DFT results

SiO2 on Si(001) (model 3), Si atom (bonded to 1 H at 1.47 Å, 2 O at 1.62 to 1.76 Å and 1 Si at 2.31 Å; bonded to the added H; 0.2 Å into the Si from the interface) at interstitial H (charge +1; 0.5 Å into the amorphous SiO2 from the interface) in a stack
functional: r2SCAN ΔSCF on HSE06 geometries
remark: atoms' shifts narrowly missed their lab check; one small model of the interface; includes a wider rearrangement of the stack; the frozen core made Si's shifts 12% too large in test molecules
core-level Si 2p binding-energy shift (relative to the same atom without the defect): 0.60 eV

nitrided 4H-SiC/SiO₂ stack with (0001) and (000-1) interfaces, Si atom (bonded to 1 H at 1.46 Å and 3 O at 1.61 to 1.64 Å; bonded to the added H; 5.1 Å into the amorphous SiO2 from the interface at the Si face (0001) of 4H-SiC) at interstitial H (charge -1; 5.3 Å into the amorphous SiO2 from the interface at the Si face (0001) of 4H-SiC) in a stack
functional: PBEsol ΔSCF on HSE06 geometries
remark: atoms' shifts narrowly missed their lab check; one small model of the interface; atoms move off their sites; the frozen core made Si's shifts 12% too large in test molecules
core-level Si 2p binding-energy shift (relative to the same atom without the defect): -1.51 eV
initial-state part of the Si 2p shift (relative to the same atom without the defect): -1.45 eV
final-state (screening) part of the Si 2p shift (relative to the same atom without the defect): -0.06 eV

diamond cubic silicon, Bi(Si)–Cᵢ complex, charge +1, atom: Si with 1 C at 1.77 Å, 2 Si at 2.31 Å and 1 Bi at 2.76 Å, 1.8 Å from the defect
functional: PBEsol ΔSCF on r2SCAN geometries
remark: such values missed their lab check; one k-point can split like atoms by about 0.3 eV; the frozen core may make Si's shifts 10 to 20% too large
core-level Si 2p binding-energy shift (relative to the perfect crystal): 0.60 eV